Computed values

Formula, Symmetry, System, Theory, Remark, Isotropic ⁶³Cu hyperfine coupling a [MHz]
monoclinic hafnium(IV) oxide, P2₁/c, "Al-Cu pair (Al_Hf–Cuᵢ), charge +1, spin 1/2, about C1 symmetry, nucleus: Cu with 5 O at 1.90 to 2.30 Å, 1 Al at 2.49 Å and 1 Hf at 2.69 Å, part of the defect and with the most spin", hybrid DFT (HSE06), "transition-metal guests' couplings missed their lab check; much of the isotropic part may be the PAW potential's error; the orbital term is left out, and may be large", -333